formula & case & functional & result \\
\hline
gaseous HfCp2F & name: bis(cyclopentadienyl)fluorohafnium & ωB97M-V without VV10//ωB97X-D3(BJ) & dipole moment 2.36 D \\
gaseous Ge(dmap)2 & dmap: 1-dimethylamino-2-propoxo & PBE0-D3(BJ) & dipole moment 0.19 D; HOMO energy -5.40 eV; computed HOMO-LUMO gap 5.21 eV; zero-point energy 906.7 kJ/mol; standard entropy at 298 K 570 J/(mol K); harmonic wavenumber of the strongest infrared band 3001 cm-1 \\
gaseous FeCp2 & - & PBE0-D3(BJ) & dipole moment 0.00 D; HOMO energy -5.84 eV; computed HOMO-LUMO gap 5.69 eV; zero-point energy 448.3 kJ/mol; standard entropy at 298 K 355 J/(mol K); harmonic wavenumber of the strongest infrared band 490 cm-1 \\
gaseous SiCl2(C2H4) & - & PBE0-D3(BJ) & dipole moment 1.41 D; HOMO energy -7.31 eV; computed HOMO-LUMO gap 6.76 eV; zero-point energy 150.1 kJ/mol; standard entropy at 298 K 332 J/(mol K); harmonic wavenumber of the strongest infrared band 582 cm-1 \\
gaseous ScF2 & name: scandium difluoride & ωB97M-V without VV10//ωB97X-D3(BJ) & dipole moment 3.24 D \\
tellurium–rhenium neutral-atom pair in isolation & lowest electronic state found, positive if the Re end is positive & scalar-relativistic r²SCAN & dipole moment (0.4 Å apart) 2.02 D; dipole moment (0.45 Å apart) 2.12 D; dipole moment (0.5 Å apart) 4.04 D; dipole moment (0.6 Å apart) -0.79 D; dipole moment (0.7 Å apart) -4.14 D; dipole moment (0.8 Å apart) -3.69 D \\
tin–tellurium neutral-atom pair in isolation & lowest electronic state found, positive if the Te end is positive & scalar-relativistic r²SCAN & dipole moment (2.4 Å apart) -1.78 D \\
gaseous APTES & name: (3-aminopropyl)triethoxysilane & ωB97M-V without VV10//ωB97X-D3(BJ) & dipole moment 2.25 D; mean static electronic polarizability 22.9 Å³ \\